Compound  Symmetry  Case  Functional  Remark  Result
BiNbSe4  P-6m2  -  LDA (VWN)  -  DOS near EF (about ±0.2 eV) 0.861 states/eV per atom
RuCo₂NiSi₈  Pmmm, #47  +3.6% shear strain between [010] and [100]  r²SCAN  -  calculated energy gap 0.0 eV
In₂AsSb  R3̄m, #166  -  PBE  -  lattice constant a 4.124 Å; c 21.51 Å; density ρ 6.704 g/cm3; mean distance to the closest neighbouring atom 2.927 Å; smallest first-neighbour distance of indium 2.871 Å; longest In–X distance (X = first-shell neighbor) 3.098 Å
NbPBr  P6̄m2, #187  -1.5% biaxial strain in the (0001) plane  PBE+D3(BJ)  -  perpendicular strain ε⊥ along the (0001) normal 0.804 %
Ba₂HfZrO₆  P4/mmm, #123  +2.25% uniaxial strain along [001], other dimensions held  PBEsol  without LO-TO splitting  maximum zone-center phonon frequency (no LO-TO splitting) 652 cm⁻¹
FeCo7  P4/mmm  -  LDA  doubtful: it includes the strain energy of another functional's geometry  formation energy 0.0 eV/atom
HgZn₂S₃  P6₃mc, #186  -  MACE-MPA-0 (machine-learned potential)  without LO-TO splitting  maximum zone-center phonon frequency (no LO-TO splitting) 311 cm⁻¹
CuIn₄GaS₈  F4̄3m, #216  -2% biaxial strain in the (111) plane  PET-OMAD-S (machine-learned potential)  -  ΔE vs. the undeformed cell 7.663 meV per atom; mean biaxial stress (tension positive) -3.095 GPa
α-bismuth  -  -  r²SCAN  doubtful: the average over energy may be far from the value at the Fermi level itself, and can even change the other way  DOS near EF (about ±0.2 eV) 0.060 states/eV per atom
TiSi₂O₆  C222, #21  -2.4% uniaxial strain along [010]  PBE  -  calculated smallest valence-to-conduction band gap at the same k-point 4.194 eV
PtCu5Al2  R-3m  -  TPSS  -  calculated energy gap 0.0 eV
CdPbS₂  R3m, #160  on the lattice of CdHgS2  PET-OMAD-S (machine-learned potential)  -  lowest optical phonon frequency at Γ (imaginary shown as negative) -39.21 cm⁻¹
AgInNCl  R3m  -  PBE+D3(BJ)  -  density ρ 6.510 g/cm3; mean distance to the closest neighbouring atom 2.439 Å; lattice constant a 3.516 Å; c 19.45 Å; average distance from the Ag site to its 3 nearest neighbors 2.662 Å
Ga4BiAs2Sb  Pmm2  -  PBEsol  without LO-TO splitting  maximum zone-center phonon frequency (no LO-TO splitting) 236 cm⁻¹
WMoO6  -  sheet  PBEsol+U  doubtful  E_vac − E_CBM 7.5 eV
In3AlO6  R3  -  SevenNet-l3i5 (machine-learned potential)  without LO-TO splitting  maximum zone-center phonon frequency (no LO-TO splitting) 614 cm⁻¹